W₂Fe₃Ir₄ (space group C2/m) by DFT-r2SCAN → N(E_F) including spin-orbit coupling 0.65 per eV per atom, cohesion energy calculated with SO coupling 6.22 eV/atom
GdRh₃B₂ (space group P6/mmm) by DFT-r2SCAN → number of 2p electrons per boron atom in filled states 2.4, band center ε_2p − E_F of occupied B states -4.42 eV
Zr₂AlSb₃ (space group P4̄m2), 121Sb Mössbauer spectrum by DFT-r2SCAN → average Mössbauer isomer shift (IS) referenced to InSb 0.79 mm/s
V2O5 (space group P-1) by r2SCAN shifted to the HSE06 gap → direct absorption onset at α = 1 μm⁻¹ 3.54 eV, calculated optical absorption onset relative to E_g 0.10 eV, direct absorption onset at α = 10 μm⁻¹ 3.73 eV, linear absorption coefficient (direct transitions, 589 nm) 0.00 per μm, ideal solar cell efficiency for a 0.5 μm thick absorber with direct absorption only 1.0 %
RbSc(CO₃)₂ (space group C2/c) by DFT-r2SCAN → number of 4p electrons per rubidium atom in filled states 6.0, rubidium 4p band centre (filled states only, valence band top at zero) -8.72 eV, number of 3d electrons per scandium atom in filled states 1.2, scandium 3d band centre (filled states only, valence band top at zero) -3.90 eV, number of 2p electrons per carbon atom in filled states 1.4, carbon 2p band centre (filled states only, valence band top at zero) -5.89 eV
Ti₂AsTe₆ (space group C2/m) by r2SCAN+rVV10 → interband imaginary permittivity ε″ at 0.5 eV 26, interband imaginary permittivity ε″ at 0.75 eV 38, interband imaginary permittivity ε″ at 1 eV 28, interband imaginary permittivity ε″ at 1.25 eV 16, interband imaginary permittivity ε″ at 1.5 eV 12, interband imaginary permittivity ε″ at 2 eV 9.3
Co₅CrO₁₂ (space group P1̄) by DFT-HSE06 → maximum absolute site-projected moment within Cr spheres 1.67 μB, maximum absolute site-projected moment within Co spheres 1.06 μB
C₁₆H₁₂AgClN₂O₄S (space group P1̄) by r2SCAN+rVV10 → number of 3p electrons per chlorine atom in filled states 1.4, chlorine 3p band centre (filled states only, valence band top at zero) -7.87 eV
Sr₂CoNpO₆ (space group P2₁/c) by r2SCAN+U → electron effective mass along an axis tilted 11 degrees from [101̄] 8.6 m_e, b-axis electron effective mass 10 m_e, electron effective mass along an axis tilted 25 degrees from [101] 11 m_e
Dy4MgRh (space group F-43m) by DFT-r2SCAN → number of 5d electrons per dysprosium atom in filled states 2.2, band center ε_5d − E_F of occupied Dy states -1.45 eV, number of 4d electrons per rhodium atom in filled states 8.4, band center ε_4d − E_F of occupied Rh states -2.78 eV
SrRh4Sn6 (space group I-42m) by DFT-r2SCAN → volume 21.6 Å³ per atom
HfCrRuAl (space group F-43m) by DFT-r2SCAN → cohesion energy calculated with SO coupling 5.38 eV/atom
CoRe₂O₈·4H₂O (space group P1̄) by r2SCAN+U+rVV10 → absolute difference between majority- and minority-spin VBM energies 0.37 eV, absolute difference between majority- and minority-spin CBM energies 0.03 eV
Cu₂SnF₈ (space group C2/m) by DFT-r2SCAN → magnetic moment 0.00 μB per atom
AgGa(IO₃)₄ (space group P1̄) by r2SCAN+rVV10 → elastic tensor component C11 65.4 GPa, elastic tensor component C12 22.8 GPa, elastic tensor component C13 37.7 GPa, elastic tensor component C22 77.3 GPa, elastic tensor component C23 28.1 GPa, elastic tensor component C33 107 GPa
BaRhCuSb2 (space group P4/nmm) by DFT-r2SCAN → interband imaginary permittivity ε″ at 3 eV 8.4, interband imaginary permittivity ε″ at 5 eV 8.5